DFT (r2SCAN) gives ZrAl2Si in I4/mmm a formation energy from the elements of -0.47 eV atom⁻¹.

DFT-PBEsol predicts that CdTi₂MgC in P3m1 has a formation energy from the elements of -0.49 eV atom⁻¹.

DFT (r2SCAN) gives Nb2GeB2 in P-6m2 a formation energy from the elements of -0.67 eV atom⁻¹.

r2SCAN+D4 predicts that GaTeCl in Pca2₁ has a formation energy from the elements of -0.85 eV atom⁻¹.

DFT (r2SCAN) predicts that chalcopyrite LiGaTe2 in I-42d has a formation energy from the elements of -0.74 eV atom⁻¹.

DFT (r2SCAN) gives Hf₄CN₃ in Pm-3m a formation energy from the elements of -1.73 eV atom⁻¹.

DFT (r2SCAN) gives β-HgS a formation energy from the elements of -0.21 eV atom⁻¹. Experiment gives it a formation enthalpy of -53.6 kJ/mol, or -0.278 eV/atom (metacinnabar, 298 K).

r2SCAN+D4 gives Pt2TeI2 in I-4m2 a formation energy from the elements of -0.23 eV atom⁻¹.

DFT (r2SCAN) predicts that Hg₈NiK in Fm-3m has a formation energy from the elements of -0.01 eV atom⁻¹.

DFT (r2SCAN) gives CdZrB₂O₆ in R-3c a formation energy from the elements of -2.69 eV atom⁻¹.

DFT (r2SCAN) gives V₁₂Sr₁₉O₄₉ in P3 (no spin) a formation energy from the elements of -3.08 eV atom⁻¹.

DFT (r2SCAN) gives AlTcGe in I4mm a formation energy from the elements of -0.45 eV atom⁻¹.